crystal; symmetry; system; functional; remark; result
amorphous InGaZnO4 (cooled at 270 K/ps); -; "O atom (bonded to 3 In; 3.24 Å from the defect) at an O vacancy (charge 0; the missing O was bonded to 1 In, 1 Ga and 2 Zn; nearest metals Ga at 1.7 Å, In at 1.8 Å, Zn at 2.5 Å, Zn at 2.6 Å and Ga at 3.4 Å)"; DFT (r2SCAN); "not checked against measurements; a learned potential made the glass; with the core hole its sign may differ"; "initial-state O 1s binding-energy shift (relative to its element's mean in the defect-free film) -0.75 eV; initial-state O 1s binding-energy shift (relative to the same atom without the defect) -0.13 eV"
alpha-quartz SiO2; P3_221; B_Si–Ge_Si pair, charge 0, spin 1/2, about C1 symmetry, nucleus: Si with 4 O at 1.61 to 1.62 Å, 3.65 Å from the atom with the most spin; hybrid DFT (HSE06); the isotropic part lacks core polarization; "principal ²⁹Si hyperfine value (smallest in size) 0.34 MHz; principal ²⁹Si hyperfine value (middle in size) 1.22 MHz; principal ²⁹Si hyperfine value (largest in size) 1.34 MHz"
the gas-phase dissociative electron attachment e⁻ + WF5(OEt) → WF5 + OEt⁻; -; -; ωB97M-V//ωB97X-D3(BJ); not checked against measurements; thermochemical threshold energy at 0 K 2.18 eV
clean (110) facet of W; -; "reaction [S]* + Hf(OtBu)4 → OtBu* + [S]Hf(OtBu)3* (Hf(OtBu)4 = tetrakis(tert-butoxo)hafnium) at a full inhibitor layer of butanethiol (bound by BuSH → C4H9* + S* + ½ H2; 2.7 per nm²), 1.48 nm² periodic slab model"; r²SCAN+rVV10; not checked against measurements; "transition-state energy (relative to the separated reactants) 1.91 eV; activation barrier (from the adsorbed state) 2.85 eV; reaction energy (from the separated reactants to the adsorbed products) 1.53 eV; reaction energy (from the separated reactants to the separated products) 5.10 eV"
HfZrO4; P-1; Cr on Hf's site, an ordered alloy; DD-RSH-CAM; this method missed its lab check on levels; emission width at 300 K (hole capture at charge -2) 0.92 eV
the aqueous reaction CH3C(O)OOH + SiH(SiH3)2(OSiH3) → CH3COOH + Si(OH)(SiH3)2(OSiH3); -; undissociated molecules at 1 mol/L in pure water, no explicit solvent; ωB97M-V/SMD//B3LYP-D4; checked against only a few measurements; "Gibbs energy of reaction at 25 °C -434.4 kJ/mol; electronic energy of reaction -443.2 kJ/mol"
gas-phase reaction HfCp(NMe2)3 + H2O → Hf(NMe2)3(OH) + CpH; -; -; CCSD(T)//PBE0-D3(BJ); "not checked against measurements; the barrier from the reactants' complex may be much higher"; activation enthalpy at 298 K (one step, from separated reactants) 73.1 kJ/mol
(Hf, C)-codoped Al0.75Sc0.25N in the layered hexagonal structure (buckling fixed at zero, 8.33% cation and 8.33% anion substitution, respectively); -; relaxed lattice parameters and positions (zero stress), one Al32Sc12Hf4C4N44 SQS, no configurational averaging; r²SCAN+rVV10; not checked against measurements; "lattice constant a 3.437 Å; lattice constant c 4.343 Å"
amorphous HfF4; -; ligand transfer F* + Hhfac → hfac* + HF, which hands hfac to a top Hf atom (originally bonded to 6 F), 1.39 nm² cell; rev-vdW-DF2//r²SCAN+rVV10; "not checked against measurements; one site of one small amorphous model"; "adsorption energy before reaction (negative if bound) -1.12 eV; reaction energy (from the separated reactants to the adsorbed products, before desorption) 0.33 eV; reaction energy (from the separated reactants to the separated products, in the surface's lowest form found) -0.46 eV"
otherwise clean Ge(001) 2×1 surface with one substitutional B atom dimerised with the first atom; -; reaction H* + H* → H2(g) (recombinative desorption) at neighbouring atoms of two dimers in one row (Ge-H and Ge-H), 2.56 nm² simulation cell; transition-state theory on HSE06-D3(BJ)//r²SCAN+rVV10; r2SCAN+rVV10 missed its lab check on barriers; "log10 of the rate constant of crossing the barrier in s⁻¹ (300 °C) -0.8; log10 of the rate constant of crossing the barrier in s⁻¹ (400 °C) 1.3; log10 of the rate constant of crossing the barrier in s⁻¹ (500 °C) 2.9"
gaseous allyl; -; name: allyl radical; ωB97M-V//ωB97X-D3(BJ); not checked against measurements; "vertical ionization energy 8.00 eV; vertical electron affinity 0.35 eV; anion vertical detachment energy 0.48 eV"
an isolated pair of neutral Al and K atoms; -; lowest electronic state found, relative to the separate atoms; scalar-relativistic LDA; not checked against measurements; "interaction energy (2.6 Å apart) -0.198 eV; interaction energy (2.8 Å apart) -0.558 eV"
amorphous In-Ga-Zn oxide (In:Ga:Zn = 3:1:2); -; "In atom (with a share of the trapped electrons; neighbours O at 2.09, 2.17, 2.31, 2.42 and 2.45 Å; nearest metal In at 3.03 Å; 1.65 Å from the defect) at an O vacancy (charge 0; the missing O was bonded to 2 In and 1 Ga; nearest metals In at 1.5 Å, In at 1.6 Å, Ga at 2.9 Å, Ga at 3.1 Å and In at 3.4 Å)"; HSE06 on r²SCAN geometries; "such values missed their lab check, which had only other elements; a learned potential made the glass; it may ionize in a larger cell; includes a lasting rearrangement of the glass; the sign means little, as η is near 1"; "quadrupole coupling C_Q of ¹¹⁵In -257 MHz; field-gradient asymmetry η 0.85"
CoSi; P2_13; freestanding (100) thin film (t = 0.44 nm), thickness: 8 atomic layers, termination on both faces: Co/Si cut 1.32 Å above the next Co/Si layer, temperature: 300 K, current direction: less conductive in-plane <100>; PBEsol on rescaled r²SCAN geometries; "not checked against measurements; functionals differ widely on its moments"; "ballistic conductance per width (Fermi level shifted by -0.2 eV) 2.92 G₀/nm; ballistic conductance per width (Fermi level shifted by -0.1 eV) 3.28 G₀/nm; ballistic conductance per width (Fermi level shifted by +0.1 eV) 2.74 G₀/nm; ballistic conductance per width (Fermi level shifted by +0.2 eV) 2.50 G₀/nm"
gaseous NiCl; -; name: nickel monochloride; PBE0-D3(BJ)//ωB97X-D3(BJ); "not checked against measurements; a ground state's spin is unsure"; adiabatic electron affinity 1.44 eV
amorphous oxide of Ga and Zn in the atomic ratio 1:5; -; O atom (bonded to 1 Ga and 3 Zn at 1.88 to 2.04 Å), melt-quench model no. 1, without defects; HSE06 on r²SCAN geometries; "such values missed their lab check; a learned potential made the glass"; quadrupole coupling C_Q of ¹⁷O 3.13 MHz
clean (110) facet of Mo; -; "Mo(C6H6)2 adsorbed on a full inhibitor layer of aniline (bound by aniline → C6H6N* + ½ H2; 2.6 per nm²), 1.54 nm² periodic slab model"; transition-state theory on rev-vdW-DF2//r²SCAN+rVV10; "not checked against measurements; a structure isn't fully relaxed; with estimated vibrations"; "Arrhenius activation energy of molecular desorption (250 °C) 0.43 eV; log10 of the rate constant of molecular desorption in s⁻¹ (150 °C) 11.3; log10 of the rate constant of molecular desorption in s⁻¹ (250 °C) 12.3; log10 of the rate constant of molecular desorption in s⁻¹ (350 °C) 12.9"
slab model of the monoclinic ZrO2 (111) surface (P21/c, free-standing, 3 cation layers); -; uncovered surfaces; r²SCAN+rVV10; this method missed its lab check; change from the bulk in the spacing between cation layers 1 and 2 (counted from the surface, mean of both faces) -0.3 %
H at the asymmetric 52.2° grain boundary (3 -4 0)/(2 -11 10) (Σ75) in fcc Cu; -; lowest arrangement found, 4.17 solute atoms per nm²; DFT (r2SCAN); "not checked against measurements; the solute changed the boundary's structure; may depend on the cell's size"; segregation energy from its most stable site in bulk Cu (negative if bound) (mean per solute atom) -0.30 eV
SiGe (F-43m) with Sb on 3.12% of the Ge sites (7.3×10²⁰ cm⁻³); -; ordered alloy, periodic array of neutral dopants, at the undoped r2SCAN lattice, no spin-orbit coupling; LAK on r²SCAN geometries; not checked against measurements; "Fermi level above the conduction band edge (undoped host with as many electrons in rigid bands) 0.226 eV; density of states at the Fermi level (undoped host with as many electrons in rigid bands) 5.1e+21 per eV per cm³"
gas-phase dissociative ionization e⁻ + Nb(vinyl)F4 → NbF4⁺ + C2H3 + 2 e⁻; -; -; ωB97M-V//ωB97X-D3(BJ); not checked against measurements; thermochemical threshold energy at 0 K 10.92 eV
SiHN(C(CH3)(NCH3))(CH3) adsorbate on the Ru(0001) slab; -; -; r²SCAN+rVV10//rev-vdW-DF2; the same calculation in rev-vdW-DF2 missed its lab check; formation energy (against CH4(g), NH3(g), SiH4(g) and H2(g)) 1.26 eV
gas-phase reaction ZrClBr2⁻ → ZrClBr + Br⁻; -; -; ωB97M-V//ωB97X-D3(BJ); "not checked against measurements; a ground state's spin is unsure"; dissociation energy at 0 K 2.77 eV
gaseous CrI2; -; name: chromium diiodide; ωB97M-V//ωB97X-D3(BJ); spin-contaminated; "I 5p share of the orbital emptied by vertical ionization 70 %; Cr 3d share of the orbital emptied by vertical ionization 28 %; root-mean-square radius of the orbital emptied by vertical ionization 2.3 Å"